HSE06 run on Mg2Sc3Cu(110) in P4/mmm, 9.2 Å thick layer finished: density of states N(E) averaged over approximately EF ± 0.2 eV = 0.689 states/eV per atom
LDA run on Nb2Rh(100) in I4/mcm, 12.4 Å thick layer finished: density of states N(E) averaged over approximately EF ± 0.2 eV = 1.106 states/eV per atom
PBEsol run on Sr2CuO2ClI in I4mm, (100) surface, 5.9 Å film finished: density of states N(E) averaged over approximately EF ± 0.2 eV = 0.450 states/eV per atom
LDA run on D024 ZrPt3 in P63/mmc, (0001) surface, 20.8 Å film finished: density of states N(E) averaged over approximately EF ± 0.2 eV = 0.278 states/eV per atom
WC run on LaAuGaAl2(100) in Imm2, 4.3 Å thick layer (remark: doubtful) finished: density of states N(E) averaged over approximately EF ± 0.2 eV = 0.582 states/eV per atom
r2SCAN run on ZrInSn(001) in Cmcm, 8.3 Å thick layer finished: density of states N(E) averaged over approximately EF ± 0.2 eV = 0.678 states/eV per atom
HSE06 run on MoCo5(10-10) in P-62m, 7.5 Å thick layer finished: density of states N(E) averaged over approximately EF ± 0.2 eV = 0.293 states/eV per atom, electron spin polarization in an energy window around EF = 11.71 %, maximum site-projected spin moment = 2.126 Bohr magnetons
r2SCAN run on PdBiAs(001) in P2_13, 9.5 Å thick layer finished: density of states N(E) averaged over approximately EF ± 0.2 eV = 0.410 states/eV per atom
rVV10 run on NbMn2S6 in C2/m, sheet, 2 layers (remark: doubtful: the cells may differ in a second way, such as a distortion that only some of them made, so their differences needn't come from the stated change) finished: density of states N(E) averaged over approximately EF ± 0.2 eV = 0.413 states/eV per atom, electron spin polarization in an energy window around EF = -73.73 %, maximum site-projected spin moment = 2.670 Bohr magnetons
r2SCAN run on Sr3YZn4 in P4/mmm finished: density of states N(E) averaged over approximately EF ± 0.2 eV = 0.683 states/eV per atom
optB88-vdW run on full-Heusler VRu2Ga finished: density of states N(E) averaged over approximately EF ± 0.2 eV = 0.184 states/eV per atom, Fermi velocity averaged over the Fermi surface = 3.906 10⁵ m/s
LDA run on Ti2InN(11-20) in P6_3/mmc, 7.6 Å thick layer finished: density of states N(E) averaged over approximately EF ± 0.2 eV = 0.659 states/eV per atom
HSE06 run on In5Sn6(110) in C2/m, 10.8 Å thick layer finished: density of states N(E) averaged over approximately EF ± 0.2 eV = 0.365 states/eV per atom
AM05 run on PtPd8Sn2, (001) film, about 12 Å thick (on the ordered crystal's own axes) finished: density of states N(E) averaged over approximately EF ± 0.2 eV = 0.607 states/eV per atom
r2SCAN+rVV10 run on Hf4IrAs(101) in P4/mcc, 8.4 Å thick layer finished: density of states N(E) averaged over approximately EF ± 0.2 eV = 0.822 states/eV per atom
PBEsol run on RhPt4, (110) thin film, ~9 Å slab cut parallel to the {210} planes of the cubic parent structure finished: density of states N(E) averaged over approximately EF ± 0.2 eV = 1.731 states/eV per atom